Crystal & Functional & Remark & Result \\
\hline
a single Cu adatom on Mo(110) with Ag in a quarter of its top layer & transition-state theory on RPBE with r2SCAN+rVV10's prefactor & not checked against measurements; the added element's arrangement is assumed & single-path hopping rate in the most favorable direction at 25 °C 1800 s⁻¹; single-path hopping rate in the most favorable direction at 100 °C 120000 s⁻¹; single-path hopping rate in the most favorable direction at 250 °C 1.4e+07 s⁻¹; single-path hopping rate in the most favorable direction at 400 °C 2e+08 s⁻¹ \\
Cu monomer on a pseudomorphic Ir monolayer supported on Cu(111) & transition-state theory on RPBE & not checked against measurements; probably depends on the cell's size; the added element's arrangement is assumed; the prefactor is assumed, and may be tenfold off; only a scale, as the barrier is under 3 kT & single-path hopping rate in the most favorable direction at 250 °C 9.5e+11 s⁻¹; single-path hopping rate in the most favorable direction at 400 °C 2.1e+12 s⁻¹ \\
a single W adatom on one layer of pseudomorphic Ru on Rh(111) & transition-state theory on RPBE with PBEsol's prefactor & not checked against measurements; the added element's arrangement is assumed & single-path hopping rate in the most favorable direction at 25 °C 4400 s⁻¹; single-path hopping rate in the most favorable direction at 100 °C 250000 s⁻¹; single-path hopping rate in the most favorable direction at 250 °C 2.5e+07 s⁻¹; single-path hopping rate in the most favorable direction at 400 °C 3.1e+08 s⁻¹ \\
isolated Ru adatom on W(110) under 1.5% biaxial tensile strain & transition-state theory on PBEsol with r2SCAN+rVV10's prefactor & not checked against measurements & single-path hopping rate in the most favorable direction at 25 °C 0.0038 s⁻¹; single-path hopping rate in the most favorable direction at 100 °C 3.3 s⁻¹; single-path hopping rate in the most favorable direction at 250 °C 7400 s⁻¹; single-path hopping rate in the most favorable direction at 400 °C 540000 s⁻¹ \\
single Co atom adsorbed on the Ru(0001) surface at 1/4 ML S coverage & transition-state theory on RPBE with r2SCAN+rVV10's prefactor & not checked against measurements; the added element's arrangement is assumed & single-path hopping rate in the most favorable direction at 25 °C 1.8e+07 s⁻¹; single-path hopping rate in the most favorable direction at 100 °C 2e+08 s⁻¹; single-path hopping rate in the most favorable direction at 250 °C 3.3e+09 s⁻¹; single-path hopping rate in the most favorable direction at 400 °C 1.5e+10 s⁻¹ \\
a single Mo adatom on one layer of pseudomorphic Mo on Ta(110) & transition-state theory on RPBE with r2SCAN+rVV10's prefactor & not checked against measurements; the added element's arrangement is assumed & single-path hopping rate in the most favorable direction at 25 °C 33 s⁻¹; single-path hopping rate in the most favorable direction at 100 °C 4600 s⁻¹; single-path hopping rate in the most favorable direction at 250 °C 1.3e+06 s⁻¹; single-path hopping rate in the most favorable direction at 400 °C 2.8e+07 s⁻¹ \\
individual Cu atom on the (110) surface of Al & transition-state theory on PBEsol with r2SCAN+rVV10's prefactor & the same calculation in r2SCAN+rVV10 missed its lab check on barriers; the adatom is metastable, as it's lower once it enters or rearranges the surface & single-path hopping rate in the most favorable direction at 25 °C 4600 s⁻¹; single-path hopping rate in the most favorable direction at 100 °C 280000 s⁻¹; single-path hopping rate in the most favorable direction at 250 °C 3.1e+07 s⁻¹; single-path hopping rate in the most favorable direction at 400 °C 4.2e+08 s⁻¹ \\
a single Co adatom on Co(0001) with Ni in a quarter of its top layer & transition-state theory on RPBE & not checked against measurements; the added element's arrangement is assumed & single-path hopping rate in the most favorable direction at 25 °C 7.5e+07 s⁻¹; single-path hopping rate in the most favorable direction at 100 °C 6.1e+08 s⁻¹; single-path hopping rate in the most favorable direction at 250 °C 6.6e+09 s⁻¹; single-path hopping rate in the most favorable direction at 400 °C 2.5e+10 s⁻¹ \\